Sr2Pt4AuGe3 (P-4m2) was studied in DFT-r2SCAN, where its bandwidth of hyperbolic dispersion equals 0.00 eV and its mean ε2 over 800–2500 nm (interband only, no Drude term) equals 33. AuBi3 (P2_1/m) was studied in r²SCAN+rVV10, where its bandwidth of hyperbolic dispersion equals 0.00 eV and its mean ε2 over 800–2500 nm (interband only, no Drude term) equals 68.